Calculated properties

an O dangling bond (backed by two Al) near the interface of amorphous Al2O3 on monolayer MoS2 (1.6 Å into the amorphous Al2O3 from interface 1, total charge 0, reaction: O-H + H′2 → O-H′ + HH′) was studied in r²SCAN+rVV10 (remark: one path at one site in one model; an end point may not be fully relaxed; the path dips below its start; not checked against measurements), where its initial-state energy E_IS referenced to the isolated neutral passivated dangling bond and H2(g) equals -0.13 eV.
A Si dangling bond (backed by three Si, a centre of the Pb family) near the interface of Si(001)/SiO2 system (0.9 Å into the Si from interface 1, total charge 0, reaction: Si-H + H′2 → Si-H′ + HH′) was studied in RPBE (remark: one path at one site in one model; the same calculation in HSE06 missed its lab check), where its initial-state energy E_IS referenced to the isolated neutral passivated dangling bond and H2(g) equals 0.39 eV, its relative energy of the transition structure (zero: neutral passivated defect alone + gaseous H2) equals 2.94 eV and its FS energy vs. lone neutral passivated center and H2(g) equals 0.57 eV.